Calculated properties

* ScZr8, thin film exposing the (001) face, about 9 Å thick, with Y for the outermost Sc: PBEsol calculated band gap Eg 0.00 eV
* Sc3Co2Pd (space group P4/mmm), (110) surface plane, 6.7 Å film: BEEF-vdW calculated band gap Eg 0.00 eV
* TiNbMoAl (space group P4mm), (110) surface plane, 9.2 Å film: HSE06 calculated band gap Eg 0.00 eV
* Ba3Ti2O6 (space group I4/mmm): PBEsol+DMFT calculated band gap Eg 0.00 eV
* KTlCdSnTe4 (space group I222), (001) surface plane, 12.7 Å film: PBEsol calculated band gap Eg 1.09 eV
* Mn3Sb, thin film exposing the (111) face, about 9 Å thick, with Fe for the outermost Mn: rMS-RPBEl calculated band gap Eg 0.00 eV
* Au4AgSn, thin film exposing the (010) face, about 13 Å thick (on the ordered crystal's own axes), with Co for the outermost Au: PBEsol calculated band gap Eg 0.00 eV
* NaAg4Cl5 (space group I4/mmm): HSE06 calculated band gap Eg 2.66 eV
* Mg2SeI2 (space group P-3m1), sheet, 1 layer: HISS+SOC calculated band gap Eg 3.60 eV
* TaVFe (space group P4/nbm): HSE06 calculated band gap Eg 0.00 eV
* ordered CaSe0.8Te0.2 (space group I4/m), (001) surface plane, 6.0 Å film: HSE12+SOC calculated band gap Eg 3.48 eV
* MgHf2Ni4Al (space group P-3m1), (10-10) surface plane, 7.1 Å film: N12 calculated band gap Eg 0.00 eV
* LiAuS2 (space group C2/m), (100) surface plane, 13.4 Å film: HSE06 (remark: doubtful: two programs disagree under PBEsol) calculated band gap Eg 1.16 eV
* SrMgLaIn (space group F-43m), (110) surface plane, 14.0 Å film: HSE06 calculated band gap Eg 0.00 eV
* La2Ni2Ag (space group P4/mbm): PBEsol calculated band gap Eg 0.00 eV
* PtNiSb4 (space group P2/m), (110) surface plane, 9.5 Å film: PBEsol calculated band gap Eg 0.00 eV
* AsS2 (space group C2): r2SCAN+D3(BJ) calculated band gap Eg 1.90 eV
* CaCu9Cd2 (space group P4/mbm), (100) surface, 4.1 Å film: HSE06 calculated band gap Eg 0.00 eV
* HfNb6Mo2, thin film exposing the (001) face, about 9 Å thick (on the ordered crystal's own axes), with V for the outermost Nb: HSE06 calculated band gap Eg 0.00 eV
* Tb2O3 (space group P-3m1), (0001) surface plane, 5.8 Å film: HSE06 (remark: doubtful) calculated band gap Eg 4.38 eV; vs observed: bulk Tb2O3 (Ia-3): band gap = 3.7 eV
* TaMoO4 (space group Cmmm), (100) surface plane, 3.5 Å film: HISS calculated band gap Eg 0.00 eV
* HfZrSn (space group P4/nmm), (100) surface, 10.2 Å film: r2SCAN calculated band gap Eg 0.00 eV
* Sr4PbO6 (space group R-3c): PBEsol calculated band gap Eg 2.09 eV
* FePTe (space group P21/c): HSE06 calculated band gap Eg 1.73 eV
* LaAgSeTe (space group R-3m), (11-20) surface plane, 11.8 Å film: HSE06 calculated band gap Eg 2.29 eV
* Sc2ZrN2 (space group R-3m), (11-20) surface plane, 6.4 Å film: HSE06 calculated band gap Eg 0.00 eV
* Sc5Al3 (space group P4/mmm), (110) surface plane, 11.0 Å film: v2-sregTM calculated band gap Eg 0.00 eV
* TiNbNi (space group Ima2), (010) surface plane, 6.1 Å film: HSE06 calculated band gap Eg 0.00 eV
* ZrTiAg (space group P4/nmm), (110) surface, 9.8 Å film: HSE06 calculated band gap Eg 0.00 eV
* Au3In3Sn2 (space group Pmm2): r2SCAN calculated band gap Eg 0.00 eV
* Mg2CdHgTe4 (space group P3m1), (11-20) surface plane, 11.4 Å film: r2SCAN calculated band gap Eg 1.76 eV
* Nb4Pt (space group C2/m), (110) surface plane, 13.0 Å film: TASK calculated band gap Eg 0.00 eV